{"compound": "wurtzite-derived BeSiN2", "system": "+0.75% (001) biaxial strain", "method": "DFT-PBEsol", "calculated band gap [eV]": 4.96}
{"compound": "monoclinic SnWO5", "space_group": "C2", "method": "DFT-HSE06", "calculated band gap [eV]": 3.81}
{"compound": "orthorhombic LuSe5", "space_group": "Cmcm", "system": "at 1.5 gigapascals", "method": "HSE06+D3(BJ)", "calculated band gap [eV]": 0.00}
{"compound": "monoclinic ordered In0.5Al0.5Sb", "space_group": "Cm", "method": "DFT-r2SCAN", "calculated band gap [eV]": 0.00}